## pristine ruthenium (0001) substrate, C atom (bonded to 3 H and Hf, and to 3 Ru of the surface) of intact adsorbed Hf(MeCp)2Me(OMe), coverage 0.63 per nm²
RPBE ΔSCF on r²SCAN+rVV10 geometries results
remark: its lab check passed, but had no case like this; partly dissociated, with a bond stretched by over 18%; at best metastable, as a reacted form is lower
core-level C 1s binding energy (from the Fermi level, calibrated to one measured line): 284.73 eV

## pristine palladium (111) substrate, C atom (bonded to 2 H and 2 C; one of 2 alike) of intact adsorbed Ru(EtCp)2, coverage 0.95 per nm²
r²SCAN ΔSCF on r²SCAN+rVV10 geometries results
remark: its lab check passed, but had no case like this; partly dissociated, with a bond stretched by over 18%
core-level C 1s binding energy (from the Fermi level, calibrated to one measured line): 284.56 eV

## TiN(111) covered by 2/3 ML O + 1/3 ML OH, both on the N sites that continue the bulk lattice, C atom (in C2H6Al; bonded to 3 H and Al; C-Al 1.99 Å) of the adsorbed product of the step O-H* + AlMe3 → O-AlMe2* + CH4, coverage 1.08 per nm²
RPBE ΔSCF on r²SCAN+rVV10 geometries results
remark: its lab check passed, but had no case like this; an idealized termination; the product may have lower forms; the hole is probably overscreened in this small cell
core-level C 1s binding energy (from the Fermi level, calibrated to one measured line): 284.11 eV

## OH-terminated α-cristobalite SiO2(101) bearing 4.9 single Si–OH groups per square nanometer, C atom (in a molecule with no bond to the surface; bonded to 3 H and C; one of 2 alike) of intact adsorbed SiHMe(OEt)2, coverage 0.61 per nm²
r²SCAN ΔSCF on r²SCAN+rVV10 geometries results
remark: its lab check passed, but had no case like this
core-level C 1s binding energy (from the vacuum level of the adsorbate-free surface, calibrated to one measured line): 290.55 eV

## hydroxylated anatase TiO2(001) at a terminal OH coverage of 4.7 nm⁻², C atom (bonded to H, 2 C and Hf; one of 5 alike) of intact adsorbed HfCp(NMe2)3, coverage 0.78 per nm²
r²SCAN ΔSCF on r²SCAN+rVV10 geometries results
remark: its lab check passed, but had no case like this; the real surface's full reconstruction is left out; at best metastable, as a reacted form is lower
core-level C 1s binding energy (from the vacuum level of the adsorbate-free surface, calibrated to one measured line): 290.21 eV

## amorphous HfO2 with 6.7 F per nm², C atom (bonded to 2 H, C and Al; C-C 1.54 Å, C-Al 1.96 Å) of intact adsorbed AlEt3, coverage 0.84 per nm²
HSE06 ΔSCF on r²SCAN+rVV10 geometries results
remark: its lab check passed, but had no case like this; one small patch, and a learned potential made the glass; the surface is metastable, as it has a lower form
core-level C 1s binding energy (from the vacuum level of the adsorbate-free surface, calibrated to one measured line): 288.51 eV

## bare W(110), C atom (in C4H10AlO; bonded to 3 H and C; one of 2 alike) of the adsorbed product of the step AlMe2(OiPr) → AlMe(OiPr)* + Me*, coverage 0.88 per nm²
r²SCAN ΔSCF on r²SCAN+rVV10 geometries results
remark: its lab check passed, but had no case like this; the product may have lower forms
core-level C 1s binding energy (from the Fermi level, calibrated to one measured line): 284.96 eV

## GaN(10-10) (clean surface), C atom (bonded to 3 H and C; one of 2 alike) of intact adsorbed AlMe2(OiPr), coverage 1.01 per nm²
HSE06 ΔSCF on r²SCAN+rVV10 geometries results
remark: its lab check passed, but had no case like this; at best metastable, as a reacted form is lower
core-level C 1s binding energy (from the vacuum level of the adsorbate-free surface, calibrated to one measured line): 289.50 eV